{"compound": "Si", "system": "Sc interstitial defect, charge +2, spin 1/2, about C3v symmetry, nucleus: Si with 4 Si at 2.33 to 2.48 Å and 1 Sc at 2.49 Å, 2.49 Å from the atom with the most spin", "method": "hybrid DFT (HSE06)", "remark": "the isotropic part lacks core polarization", "²⁹Si isotropic hyperfine coupling constant [MHz]": -57.3, "anisotropic ²⁹Si hyperfine constant b (A∥ = a + 2b) [MHz]": -3.77}